First-principles data

near-interface Hf_Ga in an a-HfO2/a-InGa3Zn2O8 stack, within a-InGa3Zn2O8, 2.8 Å beyond interface 1, first shell of 4 O; r²SCAN (remark: one site in one model; shallow levels aren't counted; includes a wider rearrangement of the stack); equilibrium charge state over the entire bandgap of amorphous InGa3Zn2O8 1 e
Zn_i near the a-Al2O3/a-InGa3Zn2O8 interface, 1.6 Å into the amorphous Al2O3 from interface 2, bonded to 4 O at charge +2; HSE06 (remark: one site in one model; shallow levels aren't counted); equilibrium charge state over the entire bandgap of amorphous InGa3Zn2O8 2 e